compound	system	theory	remark	mean ICOHP of the intact back bonds to F, O before the modification (surface Zr bonded to 1 F of the added atoms) [eV]	mean ICOHP of the intact back bonds to F, O after the modification (surface Zr bonded to 1 F of the added atoms) [eV]
fluorinated monoclinic-phase ZrO2(-111) in a rearranged configuration with surface fluorine, at an adsorbed HF loading of 0.8/nm²	1.33 nm² supercell	r²SCAN+rVV10	a rebuilt layer, which a real surface needn't reach; from a provisional projection	-3.87	-3.47